When a Bi substitutional on Ti (BiTi) in anatase TiO2 (I4_1/amd, tetragonal) (charge +1, atom: Ti with 6 O at 1.92 to 2.00 Å, 4.9 Å from the defect) is calculated with HSE06 ΔSCF on r²SCAN geometries (remark: such values missed their lab check, which had only other elements), the core-level Ti 2p binding-energy shift (relative to the perfect crystal) is 0.09 eV.